W2Fe6C [Pmmm] by r2SCAN meta-GGA → maximum local moment m_max 2.83 Bohr magnetons, μ_0M_s 1.54 T, magnitude of the spin polarisation of the Fermi-level density of states 16 %, energy advantage of parallel spin alignment over the best alternative arrangement 37 meV per magnetic atom
Fe5N [P-6m2] by r2SCAN meta-GGA → net spin moment 0.00 Bohr magnetons per atom
tetragonal Nb2FeB2 [P4/mbm] by r2SCAN meta-GGA → D_calc 7.65 g/cm³, E_hull (compound itself excluded from the hull) 19 meV atom⁻¹, cohesive energy per atom 6.64 eV/atom, density of states at the Fermi level 0.32 per eV per atom
orthorhombic SiO2 [Cmc2_1], (110) surface by r2SCAN+rVV10 (remark: may be polar) → γ_surf 1.68 J/m² [experiment: SiO2 (amorphous): mean surface energy = 0.26 J/m² (296 K, total surface energy (enthalpy), heat of solution)]
triclinic BaC3P3O9NH10 [P-1] by r2SCAN meta-GGA → D_calc 2.63 g/cm³, E_hull (compound itself excluded from the hull) 119 meV atom⁻¹, cohesive energy per atom 4.59 eV/atom
orthorhombic Zr2AuIn2 [Pbam] by r2SCAN meta-GGA → ΔHf -0.49 eV/atom
monoclinic SnSi3 [C2] by r2SCAN meta-GGA → D_calc 3.51 g/cm³, E_hull (compound itself excluded from the hull) 48 meV atom⁻¹, cohesive energy per atom 4.27 eV/atom
Cr2P [Pnma], (210) surface by DFT (PBEsol) → γ_surf 2.01 J/m²
orthorhombic RbCuCoO2 [Fmmm] by r2SCAN+U → cell volume per atom 17.6 Å^3/atom
monoclinic Y4N2Se2S [C2/m] by AFQMC on cohesion (against r2SCAN) → cohesive energy correction ΔE_coh from AFQMC 0.13 eV/atom
TaRhZn [Cmmm] by r2SCAN meta-GGA → cell volume per atom 15.2 Å^3/atom
tetragonal Co2CuGa4 [P4/mmm], (201) surface by r2SCAN meta-GGA → γ_surf 1.22 J/m²